Calculations on Mg on Hf's site next to Mg on Hf's site in monoclinic HfO2 (P21/c) with hybrid DFT (HSE06) yield an association energy for (Mg_Hf–Mg_Hf)²⁻ from Mg_Hf²⁻ + Mg_Hf⁰ (energy released on pairing) of 0.67 eV.